With DFT-PBEsol, we obtain for TaIr₅ (C2/m) a N(E) within ~0.2 eV of E_F of 0.862 states/eV per atom, a VRH shear modulus G of 208.7 GPa, a Young's modulus (Voigt–Reuss–Hill average) of 524.2 GPa, a Poisson's ratio (Voigt–Reuss–Hill average) of 0.256, a polycrystalline P-wave velocity of 5.405 km/s and a transverse acoustic velocity v_T in polycrystalline form of 3.095 km/s.

Calculations on Mg3TaS4 (Cmmm) with DFT-r2SCAN yield a formation energy per atom of -1.21 eV/atom.

Calculations on Y3Co2Si3 (C2/m) with DFT-r2SCAN yield a crystallographic density D_x of 5.136 g/cm3, a mean nearest-neighbour (NN) spacing of 2.530 Å, an a-axis lattice constant of 15.37 Å, a b of 3.994 Å, a unit-cell edge length c of 5.019 Å and an angle between the a and c axes of the conventional cell of 100.4 degrees.

With PET-OMat-S (machine-learned potential), we obtain for V₅W₂ (I4/mmm) a volume of 14.3 Å³/atom.

Calculations on NaLiZnO₂ (P3m1) (-1.2% uniaxial strain along [0001]) with DFT-HSE06 yield a calculated energy gap of 3.40 eV.

With optB88-vdW, we obtain for Au2CuIn (Fm-3m) a N(E) within ~0.2 eV of E_F of 0.268 states/eV per atom and a mean Fermi velocity ⟨v_F⟩ of 13.16 10⁵ m/s.

Calculations on Ca₂RuAgO₆ (R3) with DFT-PBEsol yield a formation energy per atom of -1.67 eV/atom.

With DFT-PBEsol, we obtain for In₂SbAsS₆Se₂ (P1) a volume of 26.9 Å³/atom.

Calculations on MnIr₃ (I4/mmm) (spins 120° spiral) with DFT (LDA) (remark: doubtful) yield a ΔE vs. the calculation with initially parallel spins of -29.90 meV per Mn atom.

With DFT-HSE06, we obtain for FePt4Zn (P4/mmm) (-4.5% biaxial strain in the (001) plane, other dimensions held) a magnetic moment of 0.64 μB per atom.

Calculations on Sr₂BiSbO₂S₃ (P1̄) (P-1 order with 60% unlike pairs) with DFT-r2SCAN yield a calculated energy gap of 1.64 eV.

Calculations on Co₂Ni₃Cu₂Al₇ (Amm2) with DFT-r2SCAN yield a formation energy per atom of -0.53 eV/atom.

With PBEsol+DMFT, we obtain for Sc2IrCo (I41/amd) a calculated energy gap of 0.00 eV.

With MACE-MPA-0 (machine-learned potential), we obtain for TiRhCu₂ (I4/mmm) a formation energy per atom of -0.38 eV/atom.

With DFT-PBEsol, we obtain for Co₂AgS₄ (Fd3̄m) (at 7.5 GPa) a volume of 15.0 Å³/atom.

With PBEsol+DMFT, we obtain for Zr₂Mo₂CN₃ (Imm2) a calculated energy gap of 0.00 eV.

With DFT-PBEsol, we obtain for In₅AlP₅Sb (P3m1) a volume of 25.9 Å³/atom.

With HSE06+D3, we obtain for CH₃Cl₃Sn (Pnma) (at 2 GPa) a calculated energy gap of 5.15 eV.

With DFT-HSE06, we obtain for CaWO4 (I41/a) a calculated energy gap of 5.74 eV.

With DFT-PBEsol, we obtain for FeCoB2 (Amm2) (+1% biaxial strain in the (100) plane) a N(E) within ~0.2 eV of E_F of 0.660 states/eV per atom, a mean Fermi velocity ⟨v_F⟩ of 2.066 10⁵ m/s, an electron spin polarization in an energy window around E_F of -31.60 %, an E_strain of 1.490 meV atom⁻¹ and a mean in-plane stress σ_∥ (positive = tensile) of 3.838 GPa.

With DFT-r2SCAN, we obtain for Pd₂PtCd₂O₈ (C2/m) a calculated energy gap of 1.31 eV.

With DFT-r2SCAN, we obtain for In₃GaAl₃P₇ (R3m) a volume of 22.6 Å³/atom.

With DFT-PBEsol, we obtain for InSeO₃F (P1̄) a volume of 14.2 Å³/atom.

Calculations on SrO (P6₃/mmc) with DFT-HSE06 yield a calculated E_g (direct) of 3.998 eV, a VRH shear modulus G of 27.51 GPa, a Young's modulus (Voigt–Reuss–Hill average) of 73.52 GPa, an energy relative to the rock-salt phase of 63.83 meV atom⁻¹, a transverse acoustic velocity v_T in polycrystalline form of 2.551 km/s and a Θ_D (elastic) of 312.2 K. In the lab, SrO (Fm-3m) shows a shear modulus of 58.7 GPa. In the lab, SrO (NaCl type, Fm-3m) shows a smallest direct gap of 5.79 eV (single crystal, 2 K, direct gap at X point). In the lab, SrO (cubic, Fm-3m) shows a Young's modulus of 143 GPa (293 K, polycrystal average from single-crystal data). In the lab, SrO (rock salt, Fm-3m) shows a transverse speed of sound of 3.435 km/s (single crystal, 298 K, Hill average from single-crystal constants, ultrasonic pulse) and a Debye temperature of 438.1 K (298 K, from elastic constants, Hill average of single-crystal elastic constants, ultrasonic pulse).